tetragonal Nb₂RhCo₂ in P4/mbm, tetragonal, neutral Nb_Rh defect, pure-element reservoirs, 30-atom supercell | TM (remark: doubtful: it includes the strain energy of another functional's geometry) | defect formation enthalpy ΔHf 0.83 eV
chalcopyrite MgGeP₂, Cl_P defect, on 1 of 16 sublattice sites | HSEsol | calculated max. energy gap near EF 1.082 eV | calculated HOMO-LUMO gap 1.082 eV [expt.: undoped MgGeP2 (sphalerite, F-43m): band gap 2.0 eV]
orthorhombic Ca₃InGa in Cmcm, orthorhombic, (001) surface, 5.3 Å thick film | HSE (remark: doubtful: it includes the strain energy of another functional's geometry) | γ_surf 0.60 J/m2
monoclinic AlNbO4 in C2/m, (001) surface, 6.2 Å film | r²SCAN | valence band maximum below the vacuum level 7.12 eV
GaAl2P3 in P31m, (10-10) surface, 17.3 Å film | r²SCAN | calculated minimum direct band gap 2.067 eV
SrTiVO5 in C2/c, Ba substituting for Sr, 1 in 4 | AM05 (remark: doubtful: it includes the strain energy of another functional's geometry) | substitution energy E_sub 0.21 eV
Hf3TiP4 in P3m1, (11-20) surface, 9.0 Å film | r²SCAN | γ_surf 1.82 J/m2
tetragonal SrCuNiP₂ in I4̄m2, tetragonal, (100) surface, 6.0 Å thick film | r²SCAN | average nearest-neighbor distance 2.430 angstrom | film thickness t from the outermost nuclear positions 4.227 angstrom | smallest interatomic separation 2.214 angstrom
cubic TiTaMoRh in F4̄3m, cubic, Cr_Mo defect, on 1 of 8 sublattice sites | r²SCAN | average DOS within approximately ±0.4 eV of the Fermi level 0.505 states/eV per atom
hexagonal RbAlPH in P6₃mc, hexagonal, As_P defect, on 1 of 18 sublattice sites | DD-RSH-CAM | calculated max. energy gap near EF 3.519 eV | calculated HOMO-LUMO gap 3.519 eV
ZrS₂, freestanding sheet | DFT-LDA | conduction band minimum below the vacuum level 5.57 eV
tetragonal TiNbPt₆ in P4/mmm, tetragonal | r²SCAN | average DOS within approximately ±0.4 eV of the Fermi level 1.004 states/eV per atom
orthorhombic HfNbTi₂O₈ in Cmmm, orthorhombic, (100) surface, 9.9 Å thick film | GGA-PBEsol | average DOS within approximately ±0.2 eV of the Fermi level 0.328 states/eV per atom | spin polarisation of the electronic states near the Fermi level 34.18 % | maximum atom-resolved spin moment 0.505 Bohr magnetons
tetragonal MgPtIn in I4mm, tetragonal, (100) surface, 13.9 Å thick film | optB88-vdW | WF 4.18 eV
FePt2 in I4/mmm | MS-B86bl | average DOS within approximately ±0.2 eV of the Fermi level 0.627 states/eV per atom | average vF 5.751 10⁵ m/s | spin polarisation of the electronic states near the Fermi level -31.29 % | maximum atom-resolved spin moment 3.152 Bohr magnetons
RhCo2Ni3Al6 in Amm2, Pd substituting for Co (site 2 of 2), 1 in 4 | SevenNet-0 (machine-learned potential) | substitution energy E_sub -0.21 eV